Simulation summary

formula & symmetry & method & one-dimensional root-mean-square displacement of fluorine at 298 K from r2SCAN [Å] \\
\hline
rhombohedral K7Th6F31 (potassium thorium fluoride) & R3, no. 146 & r2SCAN, harmonic & 0.132 \\